Simulation summary

Formula, Space group, Case, Theory, Remark, Result
the gas-phase dissociation BeF2 → BeF + F, -, -, ωB97M-V//ωB97X-D3(BJ), not checked against measurements, bond dissociation energy at 0 K 7.20 eV
4H-SiC, -, "point defect Zn_C, at the 2b Wyckoff position with 4 Si nearest neighbours, average distance 1.88 Å", G0W0@r2SCAN + r2SCAN relaxation energies, a charge may not be stable; an unsure finite-size correction; the host's gap may be too narrow; not converged with the cell's size; not checked against measurements, transition level above valence band (+4/+3) 0.25 eV
NiSi2, Fm-3m, "(311) face, outer planes as cut: Si/Ni/Si/Si at depths of 0.0/0.4/0.8/1.6 Å", RPBE//rev-vdW-DF2, not checked against measurements, surface energy 1.07 J/m²
"indium zinc oxide (amorphous, 1 In per 1 Zn)", -, "In atom (bonded to 6 O; to 5 O without the defect; 3.53 Å from the defect) at an O vacancy holding two H (charge 0; as two H on metals; the missing O was bonded to 4 In; nearest metals In at 2.1 Å, In at 2.1 Å, In at 2.3 Å, In at 2.5 Å and In at 3.5 Å)", r2SCAN, "such values missed their lab check, which had only other elements; a learned potential made the glass; includes a lasting rearrangement of the glass; the sign means little, as η is near 1", quadrupole coupling C_Q of ¹¹⁵In -183 MHz; field-gradient asymmetry η 0.95
amorphous HfO2 on amorphous In2O3, -, O atom (bonded to 2 In at 2.09 to 2.10 Å and 1 Hf at 2.16 Å; 4.0 Å from the defect's centre; 1.4 Å into the amorphous In2O3 from the interface) at an O vacancy with added 2 F (charge 0; 0.8 Å into the amorphous In2O3 from the interface) in a stack, PBEsol ΔSCF on HSE06 geometries, atoms' shifts narrowly missed their lab check; one small model of the interface, core-level O 1s binding-energy shift (relative to the same atom without the defect) -0.44 eV; initial-state part of the O 1s shift (relative to the same atom without the defect) -0.59 eV; final-state (screening) part of the O 1s shift (relative to the same atom without the defect) 0.15 eV
"scandium and vanadium co-doped ZrO2, monoclinic P21/c polymorph, 3.12% and 3.12% of cation sites respectively", -, "0 GPa, Zr30ScVO64 quasirandom supercell, single configuration", PBEsol, not checked against measurements, mean optical permittivity 5.42
isolated neutral B–Bi atom pair, -, "state: lowest found, energy reference: free atoms", scalar-relativistic r2SCAN, not checked against measurements, interaction energy (0.2 Å apart) 6618.2 eV; interaction energy (0.25 Å apart) 4133.2 eV; interaction energy (0.3 Å apart) 2729.2 eV; interaction energy (0.35 Å apart) 1860.4 eV; interaction energy (0.4 Å apart) 1311.5 eV; interaction energy (0.45 Å apart) 953.9 eV
Al(CH3)2F adsorbed on W(110), -, -, rev-vdW-DF2, "a bond is so stretched that an adsorbate may be little more than its pieces; some starts fell apart, so it may be short-lived", shortest bond from adsorbate Al to surface W 2.59 Å; shortest bond from adsorbate C to surface W 2.36 Å; shortest bond from adsorbate H to surface W 2.01 Å; C-H bond length within the adsorbate 1.16 Å; Al-F bond length within the adsorbate 1.67 Å